Compound & Symmetry & System & Functional & Result \\
\hline
O$_3$PbZr & Pbam & Hf$_\text{Pb}$, on the 4g site with 4 O neighbours at a mean 2.50 Å & r²SCAN & Bader charge on Hf for defect charge state q = +2 2.70 e; Bader charge on Hf for defect charge state q = 0 2.67 e; Bader charge on Hf for defect charge state q = -1 2.67 e \\
luzonite Ga$_{0.75}$Al$_{0.25}$As & - & Hf$_\text{Ga}$, an ordered alloy & r²SCAN & Bader charge on Hf for defect charge state q = +1 1.85 e; Bader charge on Hf for defect charge state q = 0 1.66 e \\